{"compound": "Mn3ZnSeTe3", "space_group": "P3m1", "system": "in the unit cell of Cd3ZnSeTe3", "method": "MS2", "net magnetic moment μ [μB/atom]": 1.88}
{"compound": "LiTcO4 (lithium pertechnetate)", "space_group": "Cmcm", "method": "BLYP", "calculated smallest direct gap [eV]": 2.994}
{"compound": "Ga5Al3N4P4", "space_group": "R3m", "method": "GGA-PBEsol", "ΔHf [eV atom⁻¹]": -0.40}
{"compound": "CTe2", "space_group": "Pbcn", "method": "HSE06+D3", "calculated smallest direct gap [eV]": 1.601, "harmonic mean of the directional hole effective masses [m_e]": 0.491}
{"compound": "TaCu2", "space_group": "Fd-3m", "system": "+1.6% isotropic strain within the (110) plane", "method": "MACE-MPA-0 (machine-learned potential)", "volume per atom [Å³ per atom]": 13.9}
{"compound": "ordered Sb3Te0.5Se1.5", "space_group": "Pm", "system": "+3.6% isotropic strain within the (100) plane", "method": "r²SCAN", "d_max from Se to its first coordination shell [Å]": 4.019, "lattice strain Δd/d0 of the (100) planes [%]": -1.747}
{"compound": "SnBiAs2", "space_group": "R3m", "method": "r²SCAN+rVV10", "volume per atom [Å³ per atom]": 26.6}
{"compound": "ordered Hf0.25Zr0.75Si2", "space_group": "Cm", "system": "Cm-ordered", "method": "PET-MAD-S 1.6 (machine-learned potential)", "volume per atom [Å³ per atom]": 16.6}
{"compound": "rhombohedral phosphorus", "system": "-3% isotropic strain within the (0001) plane", "method": "r²SCAN+rVV10", "optical reflectance for 589 nm light [%]": 56.76, "real part of the complex refractive index at 589 nm": 4.435, "optical constant k at λ = 589 nm": 3.389, "real part of the complex refractive index at 193 nm": 1.442, "optical constant k at λ = 193 nm": 3.272, "measured": "unstrained P (I-43m): refractive index 2.117 (at 589 nm, optically isotropic form)"}
{"compound": "SnMoS4", "space_group": "Pmma", "system": "+1.6% biaxial strain in the (010) plane", "method": "optB88-vdW", "calculated bandgap energy [eV]": 0.00}
{"compound": "SrWF6", "space_group": "C2/m", "method": "PET-MAD-S 1.6 (machine-learned potential)", "remark": "doubtful: it relaxed to a cell whose proportions differ from the given one's by over 8%", "volume per atom [Å³ per atom]": 14.1}
{"compound": "Nb4PbC2", "space_group": "R-3m", "method": "PET-MAD-S 1.6 (machine-learned potential)", "remark": "doubtful: the cell is unstable against strain in DFT", "C44 [GPa]": 43.05, "Voigt-Reuss-Hill Poisson ratio ν_VRH": 0.326, "longitudinal sound speed in the polycrystalline material [km s⁻¹]": 5.105, "transverse elastic wave velocity in the polycrystal [km s⁻¹]": 2.594, "Debye temperature from elastic wave velocities [K]": 346.9}
{"compound": "Cu3Ga", "space_group": "Pm-3m", "method": "AM05", "DOS within ~0.2 eV of EF [states/eV per atom]": 0.287, "⟨vF⟩ [10⁵ m/s]": 10.86}
{"compound": "In3Ga4Sb3As4", "space_group": "R3m", "method": "r²SCAN", "cell length a [Å]": 4.284, "lattice constant c [Å]": 73.67, "ρ_calc [g/cm3]": 5.482, "nearest-neighbor distance averaged over all atoms [Å]": 2.568, "smallest first-neighbour distance of arsenic [Å]": 2.451, "d_max from As to its first coordination shell [Å]": 2.647}
{"compound": "ZrNiGe4", "space_group": "P4/mmm", "method": "GGA-PBEsol", "ΔHf [eV atom⁻¹]": -0.31}
{"compound": "scheelite-type rubidium perrhenate", "system": "+3% isotropic strain within the (100) plane", "method": "r²SCAN", "lowest zone-centre optic mode frequency (negative when imaginary) [cm^-1]": 41.46, "⟨ε∞⟩": 2.516, "long-wavelength index of refraction (isotropic average)": 1.586}